ordered CdTe$_{0.25}$Se$_{0.75}$ (space group P$\bar{4}$3m, #215) / PBE0 / theoretical energy gap: 1.83 eV
Ba$_{5}$Sr$_{3}$Zn$_{4}$S$_{12}$ (space group Pm, #6) / GGA-PBE / avg. distance from Sr to its 7 NNs: 3.122 Å / avg. distance from Ba to its 7 NNs: 3.223 Å